C15 UIr2, substitutional Y on the U site, 1-in-8 replacement | r2SCAN (remark: doubtful) | net spin moment of the cell: 14.42 μB
Mn-Pt-Ni compound Mn2PtNi5 (space group No. 55), neutral Pt monovacancy, cell size N_atoms = 32 | PBEsol | density of states within about 0.4 eV of the Fermi level: 1.206 states/eV per atom | spin polarisation near the Fermi level: 14.50 % | net spin moment of the cell: 36.43 μB | largest spin moment on one atom: 3.265 μB
titanium rhodium arsenide TiRhAs (space group No. 216), (110) surface, thickness t = 8.2 Å | MS2 (remark: doubtful: it includes the strain energy of another functional's geometry) | surface energy: 1.92 J/m2
MgHfBi (space group P4/nmm), (100) surface, 6.5 Å film | HISS+SOC | work function: 3.94 eV
cobalt ruthenium phosphide CoRuP2 (space group No. 11), neutral P on the Co site, 32-atom supercell, elemental reference states | HSE06 (remark: doubtful: it includes the strain energy of another functional's geometry) | formation energy: 2.57 eV
Sc-Nb-Pt compound Sc2NbPt9 (space group No. 123), substitutional Ir on the Pt site (site 2 of 4), 1-in-18 replacement | HSE06 | substitution energy: 0.91 eV
Ta4CoAl (space group P4/mcc) | r2SCAN | density of states within about 0.4 eV of the Fermi level: 0.782 states/eV per atom
Ta-Ru-Al compound TaRu3Al2 (space group No. 123) | LDA | density of states within about 0.2 eV of the Fermi level: 0.376 states/eV per atom
Ti6CBi2(101) slab (space group No. 139), thickness t = 14.5 Å | PBEsol (remark: doubtful: the average over energy may be far from the value at the Fermi level itself, and can even change the other way) | density of states within about 0.2 eV of the Fermi level: 1.105 states/eV per atom
CsPo(11-20) slab (space group No. 194), thickness t = 12.4 Å | HSE06 (remark: doubtful: it includes the strain energy of another functional's geometry) | surface energy: 0.19 J/m2
beryllium mercury telluride BeHg3Te4 (space group No. 121), (100) surface, thickness t = 9.4 Å | HSE06 | mean distance to the nearest neighbour: 2.549 Å | distance between the film's outermost nuclei: 9.981 Å | shortest distance between two atoms: 2.388 Å
Pt-Ni-Ga compound Pt2Ni8Ga (space group No. 12) | PBEsol+DMFT | largest lasting moment of a d shell in the paramagnet: 0.277 μB | largest instantaneous moment of a d shell: 1.041 μB | mass enhancement of the quasiparticles: 1.886